DFT results

Task: estimate the transition-state theory on r2SCAN+rVV10 result for the reaction Cl* + H* → HCl(g) (recombinative desorption) at two bonded surface atoms (Si-Cl and Si-H) on H-covered Si(110) surface, apart from the reacting sites (1.25 nm² cell) (remark: this method missed its lab check on barriers; the products lie above the transition state).
Answer: base-10 logarithm of the barrier-crossing rate constant in s⁻¹ at 400 °C -7.1, base-10 logarithm of the barrier-crossing rate constant in s⁻¹ at 600 °C -2.3, base-10 logarithm of the barrier-crossing rate constant in s⁻¹ at 800 °C 0.7 and base-10 logarithm of the barrier-crossing rate constant in s⁻¹ at 1000 °C 2.8